Zr3SiO8 [I-42m], partner: Ag(001), face: (1 1 2) by r2SCAN → work of adhesion to Ag(001) by r2SCAN 0.45 J/m²
Zn3Al2S6 [R3] by r2SCAN → work of adhesion to Ag(001) by r2SCAN 0.63 J/m², wetting ratio with Ag(001) by r2SCAN 0.32
BaTa2Nb2O6 [P4/mmm], partner: Ag(001), face: (0 0 1) by r2SCAN → work of adhesion to Ag(001) by r2SCAN 0.81 J/m², wetting ratio with Ag(001) by r2SCAN 0.41
Cu2AlBSe4 [I-4], partner: Ag(001), face: (1 0 2) by r2SCAN → work of adhesion to Ag(001) by r2SCAN 0.43 J/m², wetting ratio with Ag(001) by r2SCAN 0.22
SrAs2O6 [P-31m] by r2SCAN → work of adhesion to Ag(001) by r2SCAN 0.26 J/m², energy of the interface with Ag(001) by r2SCAN 1.53 J/m², wetting ratio with Ag(001) by r2SCAN 0.13
barium calcium oxide Ba2CaO3 [P-3m1] by r2SCAN → work of adhesion to Ag(001) by r2SCAN 0.35 J/m²